DFT results

compound  symmetry  case  theory  remark  WF [eV]
NbS2  -  V substituting for Nb in a sheet, 1 in 12  LDA  doubtful  5.52
SnScSr  -  slab model of the (100) surface, thickness t ≈ 7 Å (ordered-cell indices)  r2SCAN  -  3.22
FeHf₄  I4/m  (100)-oriented surface, film thickness 11.5 Å  PBEsol  -  3.66
Al₈Rh₂Fe  Immm  (001)-oriented surface, film thickness 5.3 Å  PBEsol  not the ground state  4.39
ScGeBiTe₄  R3m  two-dimensional crystal, thickness of 2 layers  rev-vdW-DF2  doubtful  5.96
VS₂  Cmce  two-dimensional crystal, thickness of 2 layers  LDA  doubtful  6.35
AlCoTaLi  F-43m  (110)-oriented surface, film thickness 8.3 Å  r2SCAN  -  3.47
Rh3In  I4/mmm  (100) surface, 5.9 Å film  HSE06  -  4.79